formula  theory  remark  result
O vacancy in amorphous In–Y–O with a cation ratio In:Y of 5:1  HISS  a learned potential made the glass; not checked against measurements  σ of the lowest one-hop vacancy barrier over sites, charge +2 0.41 eV
chlorine interstitial defect in amorphous In-Ga-Zn oxide of metal composition In:Ga:Zn = 2:2:1  hybrid DFT (HSE06)  a learned potential made the glass; not checked against measurements; a lower hop is often missed; one hop doesn't show how mobile it is  std. dev. over sites of the minimum single-hop Cl migration energy, charge state -1 0.56 eV
substitutional hydrogen on an oxygen site, H_O, in amorphous indium gallium zinc oxide (In:Ga:Zn = 1:1:4)  HSE06 (relaxed in HSE06)  a learned potential made the glass; not checked against measurements  site-to-site spread (SD) of the lowest single-jump barrier, metal-site H to OH, q = +1 0.22 eV
interstitial O in amorphous In-Ga-Zn oxide (In:Ga:Zn = 1:3:2)  DFT (r2SCAN)  a learned potential made the glass; not checked against measurements; it may sooner change its charge at most sites; a lower hop is often missed  standard deviation over sites of the lowest single-hop barrier (charge 0, the O-O bond passes to another pair of O) 0.23 eV
interstitial H in amorphous In-Mg oxide (In:Mg = 5:1)  hybrid DFT (HSE06)  a learned potential made the glass; not checked against measurements; in r2SCAN it would probably ionise first at some sites  σ of the lowest single-hop E$_m$ over sites (H transfer from metal to metal, charge -1) 0.46 eV
interstitial F in amorphous InGaZnO4 of low density (4.75 g/cm³)  DFT (r2SCAN)  a learned potential made the glass; not checked against measurements; a lower hop is often missed; one hop doesn't show how mobile it is  std. dev. over sites of the minimum single-hop F migration energy, charge state -1 0.41 eV
interstitial H in amorphous Sn-Zn oxide (Sn:Zn = 1:2)  DD-PBE0  a learned potential made the glass; not checked against measurements; only 6 of 18 sites gave a value; in r2SCAN it would probably ionise first at some sites  site-to-site spread (SD) of the lowest single-jump barrier, metal-site H to OH, q = -1 0.25 eV
F_O defect in a-In-Ga-Zn-O with a cation ratio of In:Ga:Zn = 10:1:1  HISS  a learned potential made the glass; not checked against measurements; a lower hop is often missed; one hop doesn't show how mobile it is; the sites that gave a value needn't be typical  std. dev. over sites of the minimum single-hop F migration energy, charge state +1 0.50 eV
Cl at an interstitial site in amorphous In-Ga oxide (In:Ga = 1:2 at. ratio)  HISS  a learned potential made the glass; not checked against measurements; a lower hop is often missed; one hop doesn't show how mobile it is  std. dev. over sites of the minimum single-hop Cl migration energy, charge state -1 0.58 eV
an O vacancy in amorphous Ga-Sn oxide (Ga:Sn = 1:1)  hybrid DFT (HSE06)  a learned potential made the glass; not checked against measurements  σ of the lowest one-hop vacancy barrier over sites, charge +2 0.37 eV
Cl at an interstitial site in amorphous In-Zn oxide (In:Zn = 5:1 at. ratio)  hybrid DFT (HSE06)  a learned potential made the glass; not checked against measurements; a lower hop is often missed; one hop doesn't show how mobile it is  std. dev. over sites of the minimum single-hop Cl migration energy, charge state -1 0.75 eV
interstitial O in amorphous In-Ga-Zn oxide (In:Ga:Zn = 4:2:3)  HISS  a learned potential made the glass; not checked against measurements; it may sooner change its charge at some sites; a lower hop is often missed; the sites that gave a value needn't be typical  standard deviation over sites of the lowest single-hop barrier (charge -2, the spare oxide ion moves on) 0.35 eV
F at an interstitial site in amorphous In-Zn oxide (In:Zn = 1:5 at. ratio)  HISS  a learned potential made the glass; not checked against measurements; a lower hop is often missed; one hop doesn't show how mobile it is  std. dev. over sites of the minimum single-hop F migration energy, charge state -1 0.47 eV